ZrCo3Si2 (space group P6/mmm) by r2SCAN meta-GGA (remark: without LO-TO splitting) => highest Γ-point phonon frequency 493 cm⁻¹
Au2AsPO8 (space group C2) by r2SCAN meta-GGA (remark: doubtful: two programs disagree under PBEsol) => a 7.864 Å, b-axis lattice constant 5.788 Å, average nearest-neighbor distance 1.682 Å
Sc2PtO2 (space group I4/mmm) by MS2 (remark: doubtful) => DOS near E_F (about ±0.2 eV) 0.043 states/eV per atom
copper(I) tetracyanoborate (CuBC4N4) (space group P-43m), under biaxial strain of -2.4% in the (111) plane by N12 => lowest ω_opt(Γ) (< 0 if imaginary) 78.72 cm⁻¹, ⟨ε_∞⟩ 2.993, zero-frequency electronic refractive index (directional average) 1.730, birefringence Δn (n_e − n_o) 0.026